Computed values

compound, symmetry, system, functional, remark, result
Ti3VMo4Pd4 intermetallic, P-1, -, HSE06, doubtful: it includes the strain energy of another functional's geometry, ΔE vs. I4mm order -3.374 meV per atom
B2PN, I-42d, -, PBEsol+D3(BJ), -, directionally averaged hole effective mass (harmonic mean) 0.730 m_0
HgCuAgGeS4, I-4, "-3% uniaxial deformation along [100], cell otherwise fixed", PBEsol, -, "E_strain 5.903 meV per atom; σ (uniaxial, tension positive) -2.894 GPa"
Rh4Fe intermetallic, R-3m, -, r2SCAN, -, net magnetization 0.66 Bohr magnetons per atom
manganese nickel arsenide MnNi2As, P4/mmm, -, vdW-DF, -, net magnetization 0.00 Bohr magnetons per atom
FeN3O3Br, P63mc, at 2 GPa, vdW-DF-C09, doubtful, electron effective mass m* 5.16 m_0
Ni3PdSn3, Cm, -, HSE06, doubtful: it includes the strain energy of another functional's geometry, formation energy per atom -0.23 eV per atom
Cr3VAl4, P4/mmm, -, PET-OMat-S (machine-learned potential), -, bulk modulus B_0 110 GPa
lead mercury selenide PbHgSe2, P-3m1, -, RPA@r²SCAN, -, E − E(P3m1) 64.33 meV per atom
rubidium sodium iridium fluoride RbNaIrF6, P312, -, HISS, -, net magnetization 0.11 Bohr magnetons per atom
Hf3Se2Te4, P-3m1, -, LDA, -, cell volume per atom 26.1 Å³ per atom
GeBr4, C2/c, at 8 GPa, QSGW, -, calculated E_g^dir 5.400 eV